Calculated properties

According to r2SCAN meta-GGA, orthorhombic NbNiP$_{2}$ (space group Pnma) has a high-energy cut-off of the phonon spectrum of 54 meV. According to r2SCAN meta-GGA, MoCoP2 (space group P63/mmc) has a high-energy cut-off of the phonon spectrum of 53 meV. At the r2SCAN meta-GGA level, tetragonal LaIrGe (space group I4$_{1}$md) shows a high-energy cut-off of the phonon spectrum of 31 meV. At the PBEsol + spin-orbit coupling level, tetragonal InBi (space group P4/nmm) shows a high-energy cut-off of the phonon spectrum of 15 meV. At the PBEsol + spin-orbit coupling level, hexagonal Hf$_{3}$Cu$_{4}$Si$_{2}$ (space group P$\bar{6}$2m) shows a high-energy cut-off of the phonon spectrum of 48 meV. According to r2SCAN meta-GGA, tetragonal Ti$_{3}$Si$_{2}$ (space group P4/mbm) has a high-energy cut-off of the phonon spectrum of 57 meV. According to r2SCAN meta-GGA, hexagonal CaZnGe (space group P$\bar{6}$m2) has a high-energy cut-off of the phonon spectrum of 31 meV. At the r2SCAN meta-GGA level, Mg4Ir2GeSi (space group P-6m2) shows a high-energy cut-off of the phonon spectrum of 50 meV.